Calculations on InBSb2 (space group R3m) with LDA yield a lowest optical phonon at the zone centre (negative if imaginary) of 40.70 cm⁻¹.
Calculations on LuLaTe6 (space group Amm2) with PBE+D3(BJ) yield a longest distance from Lu to its first shell of neighbours of 3.258 Å.